First-principles data

amorphous oxide of In and Zn in the atomic ratio 5:1, In atom (bonded to 6 O; 3.89 Å from the defect) at an O vacancy holding two H (charge 0; as two H on metals; the missing O was bonded to 2 In and 1 Zn; nearest metals Zn at 2.0 Å, In at 2.2 Å, In at 2.5 Å, Zn at 2.7 Å and In at 3.5 Å) | r²SCAN (remark: such values missed their lab check, which had only other elements; a learned potential made the glass; includes a lasting rearrangement of the glass) | ¹¹⁵In nuclear quadrupole coupling constant (C_Q) -193 MHz | asymmetry ηQ of the quadrupole coupling tensor 0.86
amorphous oxide of In and Ga in the atomic ratio 2:1, In atom (bonded to 6 O; 2.30 Å from the defect) at an O vacancy (charge +2; the missing O was bonded to 4 In; nearest metals In at 2.3 Å, In at 2.4 Å, In at 2.5 Å, In at 2.8 Å and In at 3.0 Å) | LAK on r2SCAN geometries (remark: such values missed their lab check, which had only other elements; a learned potential made the glass) | ¹¹⁵In nuclear quadrupole coupling constant (C_Q) 243 MHz
amorphous oxide with a metal composition of In:Ga:Zn = 2:1:2, In atom (bonded to 4 O at 2.00 to 2.10 Å) (the lower in coupling of 2 such), non-defective cell, melt-quench realization 6 | HSE06 on r2SCAN geometries (remark: such values missed their lab check, which had only other elements; a learned potential made the glass) | ¹¹⁵In nuclear quadrupole coupling constant (C_Q) -263 MHz
amorphous oxide of In and Ga in the atomic ratio 1:2, In atom (neighbours O at 2.06, 2.09, 2.09, 2.18, 2.40 and 2.53 Å; nearest metal Ga at 2.95 Å; 2.69 Å from the defect) at interstitial H (charge +1; as a hydroxyl; nearest metals Ga at 2.5 Å, In at 2.6 Å, Ga at 2.6 Å, In at 2.7 Å and In at 2.9 Å) | HSE06 on r2SCAN geometries (remark: such values missed their lab check, which had only other elements; a learned potential made the glass) | ¹¹⁵In nuclear quadrupole coupling constant (C_Q) 445 MHz | asymmetry ηQ of the quadrupole coupling tensor 0.28
amorphous oxide with a metal composition of In:Ga:Zn = 4:1:1, In atom (bonded to 5 O; 3.37 Å from the defect) at an O vacancy with one H 4.1 Å away (charge -1; as H on metal; the missing O was bonded to 3 In and 1 Ga; the metals nearest to the vacant site are In at 1.6 Å, In at 1.7 Å, In at 2.5 Å, In at 3.3 Å and In at 3.4 Å) | r²SCAN (remark: such values missed their lab check, which had only other elements; a learned potential made the glass; it may ionize in a larger cell; metals trap two of the electrons, and in HSE06 such forms are almost never as stable as charge +1) | ¹¹⁵In nuclear quadrupole coupling constant (C_Q) 177 MHz | asymmetry ηQ of the quadrupole coupling tensor 0.65
amorphous oxide with a metal composition of In:Ga:Zn = 5:1:3, In atom (bonded to 5 O and 1 H; to 6 O without the defect; 1.89 Å from the defect) at interstitial H (charge -1; as H on metal; nearest metals Zn at 1.7 Å, In at 1.9 Å, Zn at 2.5 Å, Ga at 2.9 Å and In at 3.2 Å) | LAK on r2SCAN geometries (remark: such values missed their lab check, which had only other elements; a learned potential made the glass; usually not the lowest form at this charge) | ¹¹⁵In nuclear quadrupole coupling constant (C_Q) -204 MHz
amorphous In-Ga-Zn oxide (In:Ga:Zn = 2:1:1), In atom (bonded to 5 O; 3.96 Å from the defect) at an O vacancy holding one H (charge -1; as H on metal; the missing O was bonded to 1 In, 1 Ga and 1 Zn; nearest metals Ga at 1.5 Å, In at 1.9 Å, Zn at 2.4 Å, Ga at 3.4 Å and Ga at 3.6 Å) | HSE06 on r2SCAN geometries (remark: such values missed their lab check, which had only other elements; a learned potential made the glass; it may ionize in a larger cell; metals trap two of the electrons, and in HSE06 such forms are almost never as stable as charge +1) | ¹¹⁵In nuclear quadrupole coupling constant (C_Q) 130 MHz
amorphous In-Ga oxide (In:Ga = 3:1), In atom (bonded to 5 O; 3.77 Å from the defect) at an O vacancy with one H 3.2 Å away (charge -1; as H on metal; the missing O was bonded to 4 In; the metals nearest to the vacant site are In at 1.8 Å, In at 1.8 Å, In at 2.4 Å, In at 3.8 Å and In at 3.8 Å) | LAK on r2SCAN geometries (remark: such values missed their lab check, which had only other elements; a learned potential made the glass; metals trap two of the electrons, and in HSE06 such forms are almost never as stable as charge +1) | ¹¹⁵In nuclear quadrupole coupling constant (C_Q) 203 MHz
amorphous oxide with a metal composition of In:Ga:Zn = 3:1:1, In atom (neighbours O at 2.06, 2.07, 2.29, 2.40 and 2.49 Å; H at 1.83 Å; nearest metal Ga at 2.99 Å; 1.83 Å from the defect) at interstitial H (charge -1; as H on metal; nearest metals In at 1.8 Å, In at 2.3 Å, In at 2.7 Å, In at 3.0 Å and Ga at 3.2 Å) | HSE06 on r2SCAN geometries (remark: such values missed their lab check, which had only other elements; a learned potential made the glass; usually not the lowest form at this charge) | ¹¹⁵In nuclear quadrupole coupling constant (C_Q) 357 MHz | asymmetry ηQ of the quadrupole coupling tensor 0.81
amorphous oxide of In and Zn in the atomic ratio 1:2, In atom (bonded to 6 O at 2.10 to 2.28 Å), non-defective cell, melt-quench realization 5 | HSE06 on r2SCAN geometries (remark: such values missed their lab check, which had only other elements; a learned potential made the glass; the sign means little, as η is near 1) | ¹¹⁵In nuclear quadrupole coupling constant (C_Q) 118 MHz
amorphous In-Ga-Zn oxide (In:Ga:Zn = 4:2:3), In atom (bonded to 5 O; 3.83 Å from the defect) at interstitial H (charge -1; as a hydroxyl; nearest metals Zn at 2.4 Å, In at 2.7 Å, In at 2.8 Å, In at 2.8 Å and Ga at 3.4 Å) | r²SCAN (remark: such values missed their lab check, which had only other elements; a learned potential made the glass; it may ionize in a larger cell; metals trap two of the electrons, and in HSE06 such forms are almost never as stable as charge +1; includes a lasting rearrangement of the glass) | ¹¹⁵In nuclear quadrupole coupling constant (C_Q) 170 MHz | asymmetry ηQ of the quadrupole coupling tensor 0.87
In2O3 in the amorphous state, In atom (bonded to 4 O at 2.08 to 2.13 Å), non-defective cell, melt-quench realization 7 | HSE06 on r2SCAN geometries (remark: such values missed their lab check, which had only other elements; a learned potential made the glass) | ¹¹⁵In nuclear quadrupole coupling constant (C_Q) 318 MHz
amorphous oxide of In and Zn in the atomic ratio 2:1, In atom (bonded to 5 O; 3.79 Å from the defect) at interstitial H (charge -1; as a hydroxyl; nearest metals Zn at 2.5 Å, In at 2.5 Å, Zn at 2.5 Å, In at 2.9 Å and Zn at 3.1 Å) | HSE06 on r2SCAN geometries (remark: such values missed their lab check, which had only other elements; a learned potential made the glass; it may ionize in a larger cell; metals trap two of the electrons, and in HSE06 such forms are almost never as stable as charge +1) | ¹¹⁵In nuclear quadrupole coupling constant (C_Q) 312 MHz
amorphous oxide of In and Zn in the atomic ratio 1:1, In atom (bonded to 5 O at 2.06 to 2.17 Å), non-defective cell, melt-quench realization 7 | HSE06 on r2SCAN geometries (remark: such values missed their lab check, which had only other elements; a learned potential made the glass) | ¹¹⁵In nuclear quadrupole coupling constant (C_Q) -241 MHz
amorphous oxide of In and Ga in the atomic ratio 1:1, In atom (bonded to 4 O; to 5 O without the defect; 2.68 Å from the defect) at an O vacancy (charge +2; the missing O was bonded to 2 In and 1 Ga; nearest metals In at 2.1 Å, In at 2.7 Å, Ga at 3.0 Å, Ga at 3.0 Å and Ga at 3.2 Å) | HSE06 on r2SCAN geometries (remark: such values missed their lab check, which had only other elements; a learned potential made the glass; includes a lasting rearrangement of the glass) | ¹¹⁵In nuclear quadrupole coupling constant (C_Q) -260 MHz
amorphous In-Ga-Zn oxide (In:Ga:Zn = 3:2:1), In atom (bonded to 5 O at 2.10 to 2.31 Å), defect-free, quenched sample 5 | r²SCAN (remark: such values missed their lab check, which had only other elements; a learned potential made the glass) | ¹¹⁵In nuclear quadrupole coupling constant (C_Q) -169 MHz | asymmetry ηQ of the quadrupole coupling tensor 0.58
amorphous oxide with a metal composition of In:Ga:Zn = 2:3:1, In atom (bonded to 5 O at 2.05 to 2.23 Å), non-defective cell, melt-quench realization 8 | HSE06 on r2SCAN geometries (remark: such values missed their lab check, which had only other elements; a learned potential made the glass) | ¹¹⁵In nuclear quadrupole coupling constant (C_Q) 352 MHz
amorphous oxide with a metal composition of In:Ga:Zn = 3:1:2, In atom (neighbours O at 2.04, 2.15, 2.16 and 2.28 Å; H at 1.86 Å; nearest metal Ga at 3.23 Å; 1.86 Å from the defect) at an O vacancy holding two H (charge 0; as two H on metals; the missing O was bonded to 2 In, 1 Ga and 1 Zn; nearest metals In at 2.0 Å, In at 2.2 Å, Ga at 2.3 Å, Zn at 2.8 Å and Ga at 3.3 Å) | HSE06 on r2SCAN geometries (remark: such values missed their lab check, which had only other elements; a learned potential made the glass; includes a lasting rearrangement of the glass) | ¹¹⁵In nuclear quadrupole coupling constant (C_Q) 183 MHz | asymmetry ηQ of the quadrupole coupling tensor 0.33
amorphous oxide with a metal composition of In:Ga:Zn = 10:1:1, In atom (bonded to 5 O; 3.09 Å from the defect) at an O vacancy holding one H (charge -1; as H on metal; the missing O was bonded to 2 In and 1 Ga; nearest metals In at 1.6 Å, In at 2.1 Å, Ga at 2.4 Å, Zn at 3.6 Å and In at 3.9 Å) | r²SCAN (remark: such values missed their lab check, which had only other elements; a learned potential made the glass; it may ionize in a larger cell; metals trap two of the electrons, and in HSE06 such forms are almost never as stable as charge +1) | ¹¹⁵In nuclear quadrupole coupling constant (C_Q) -262 MHz | asymmetry ηQ of the quadrupole coupling tensor 0.89
amorphous oxide of In and Zn in the atomic ratio 1:5, In atom (bonded to 6 O at 2.11 to 2.44 Å), non-defective cell, melt-quench realization 6 | HSE06 on r2SCAN geometries (remark: such values missed their lab check, which had only other elements; a learned potential made the glass) | ¹¹⁵In nuclear quadrupole coupling constant (C_Q) 350 MHz
amorphous InGaZnO4 of low density (5.53 g/cm³), In atom (bonded to 5 O; to 6 O without the defect; 2.61 Å from the defect) at an O vacancy (charge 0; the missing O was bonded to 2 In and 2 Ga; nearest metals Ga at 1.8 Å, In at 1.9 Å, Ga at 2.4 Å, In at 2.6 Å and Ga at 3.4 Å) | HSE06 on r2SCAN geometries (remark: such values missed their lab check, which had only other elements; a learned potential made the glass; the sign means little, as η is near 1) | ¹¹⁵In nuclear quadrupole coupling constant (C_Q) -197 MHz
amorphous oxide with a metal composition of In:Ga:Zn = 2:1:3, In atom (bonded to 6 O at 2.08 to 2.27 Å), non-defective cell, melt-quench realization 5 | r²SCAN (remark: such values missed their lab check, which had only other elements; a learned potential made the glass) | ¹¹⁵In nuclear quadrupole coupling constant (C_Q) 200 MHz | asymmetry ηQ of the quadrupole coupling tensor 0.19
amorphous oxide with a metal composition of In:Ga:Zn = 1:1:4, In atom (bonded to 5 O; to 6 O without the defect; 3.41 Å from the defect) at interstitial H (charge -1; as a hydroxyl; nearest metals Zn at 2.4 Å, Ga at 2.6 Å, Zn at 2.6 Å, Ga at 2.7 Å and Zn at 2.8 Å) | HSE06 on r2SCAN geometries (remark: such values missed their lab check, which had only other elements; a learned potential made the glass; the structure isn't a minimum in HSE06; it may ionize in a larger cell; metals trap two of the electrons, and in HSE06 such forms are almost never as stable as charge +1; includes a lasting rearrangement of the glass; the sign means little, as η is near 1) | ¹¹⁵In nuclear quadrupole coupling constant (C_Q) 271 MHz
amorphous In-Ga-Zn oxide (In:Ga:Zn = 1:2:1), In atom (bonded to 6 O; 3.84 Å from the defect) at an O vacancy with one H 3.9 Å away (charge -1; as H on metal; the missing O was bonded to 1 In, 2 Ga and 1 Zn; the metals nearest to the vacant site are Ga at 1.8 Å, In at 2.0 Å, In at 2.2 Å, Zn at 2.5 Å and In at 3.2 Å) | HSE06 on r2SCAN geometries (remark: such values missed their lab check, which had only other elements; a learned potential made the glass; the structure isn't a minimum in HSE06; metals trap two of the electrons, and in HSE06 such forms are almost never as stable as charge +1) | ¹¹⁵In nuclear quadrupole coupling constant (C_Q) 134 MHz